Crystal & Symmetry & Theory & Result \\
\hline
Ba1 In1 O6 Sr1 W1 & #15 & r²SCAN+U & average QTAIM charge of Ba 1.58 e; average QTAIM charge of Sr 1.64 e; average QTAIM charge of In 1.99 e; average QTAIM charge of W 2.85 e; average QTAIM charge of O -1.34 e \\
TiGa3 & I4/mmm & r2SCAN & average QTAIM charge of Ti 1.18 e; average QTAIM charge of Ga -0.39 e \\